DFT results

When KBiF6 (P42/mcm) is calculated with r2SCAN, the electron effective mass m* is 1.50 mₑ. When the cesium gold bromide Cs4AuBr3 (No. 65) is calculated with r²SCAN+rVV10, the heat of formation is -1.6 eV atom⁻¹. When AsSe5 (Cm) is calculated with r²SCAN+rVV10, the imaginary part of the interband dielectric function at 0.5 eV is 14, the imaginary part of the interband dielectric function at 0.75 eV is 15, the imaginary part of the interband dielectric function at 1 eV is 13, the imaginary part of the interband dielectric function at 1.25 eV is 8.6, the imaginary part of the interband dielectric function at 1.5 eV is 7.3 and the imaginary part of the interband dielectric function at 2 eV is 14. We ran HSE06 on the sodium manganese ruthenium oxide Na2MnRuO6 (No. 14) and found that its calculated direct gap E_g^dir is 0.78 eV.